Within r2SCAN on HSE06 geometries, Ru(Ga) in cubic gallium phosphide (charge -1, spin 1, about C3v symmetry, nucleus: Ru with 4 P at 2.27 to 2.32 Å, part of the defect and with the most spin) (remark: not checked against measurements; the ground state is unsure) is found to have a ¹⁰¹Ru quadrupole coupling constant CQ of 181 MHz.
Ru(i) in 4H-silicon carbide (space group No. 186) (4H polytype, charge +1, spin 1/2, about Cs symmetry, nucleus: Ru with 6 Si at 2.14 to 2.63 Å and 6 C at 2.19 to 2.35 Å, part of the defect and with the most spin) was studied in DD-PBE0 on HSE06 geometries (remark: not checked against measurements), where its ¹⁰¹Ru quadrupole coupling constant CQ equals -95.5 MHz.